compound & symmetry & method & result \\
\hline
rhombohedral Ni$_2$PdSn$_4$ & No. 166 & DFT (r2SCAN) & unscreened plasma energy of free electrons 6.24 eV; least unscreened plasma energy over polarisations 4.26 eV; lowest plasmon 14.78 eV; sunlight absorbed by an opaque piece 36 %; daylight through a 10 nm film 19 %; width of hyperbolic range 0.00 eV \\
orthorhombic NaRe$_2$O$_2$Cl$_6$ & No. 71 & r²SCAN+rVV10 & unscreened plasma energy of free electrons 3.45 eV; least unscreened plasma energy over polarisations 0.10 eV; lowest plasmon 2.38 eV; interband onset 2.48 eV; width of clear window above plasmon 0.10 eV; sunlight absorbed by an opaque piece 60 % \\
trigonal CaLaCu$_2$Si$_2$ & No. 164 & DFT (r2SCAN) & unscreened plasma energy of free electrons 3.67 eV; least unscreened plasma energy over polarisations 1.40 eV; lowest plasmon 13.45 eV; plasmonic quality −ε1/ε2 at 633 nm 0.14; sunlight absorbed by an opaque piece 46 %; daylight through a 10 nm film 39 % \\
cubic Sr$_4$CrNb$_3$O$_{12}$ & No. 229 & r²SCAN+U & unscreened plasma energy of free electrons 2.42 eV; lowest plasmon 1.52 eV; width of clear window above plasmon 1.49 eV; sunlight absorbed by an opaque piece 74 %; daylight through a 10 nm film 95 %; mean interband ε2 from 800 to 2500 nm 5.4 \\
Zr2AgIn5 & Pbam & DFT (r2SCAN) & unscreened plasma energy of free electrons 4.44 eV; least unscreened plasma energy over polarisations 4.28 eV; lowest plasmon 12.89 eV; sunlight absorbed by an opaque piece 44 %; daylight through a 10 nm film 15 %; width of hyperbolic range 0.00 eV \\
monoclinic Mg$_8$IrGa$_2$ & No. 12 & DFT (r2SCAN) & unscreened plasma energy of free electrons 4.94 eV; least unscreened plasma energy over polarisations 4.59 eV; lowest plasmon 12.64 eV; plasmonic quality −ε1/ε2 at 633 nm 0.34; sunlight absorbed by an opaque piece 33 %; daylight through a 10 nm film 16 % \\
monoclinic Mg$_5$InGa & No. 15 & DFT (r2SCAN) & unscreened plasma energy of free electrons 5.81 eV; least unscreened plasma energy over polarisations 5.33 eV; lowest plasmon 11.77 eV; plasmonic quality −ε1/ε2 at 633 nm 1.2; sunlight absorbed by an opaque piece 19 %; daylight through a 10 nm film 14 % \\
hexagonal Ti$_6$NiP$_2$ & No. 189 & DFT (r2SCAN) & unscreened plasma energy of free electrons 3.08 eV; least unscreened plasma energy over polarisations 1.95 eV; lowest plasmon 18.69 eV; plasmonic quality −ε1/ε2 at 633 nm 0.02; sunlight absorbed by an opaque piece 43 %; daylight through a 10 nm film 22 % \\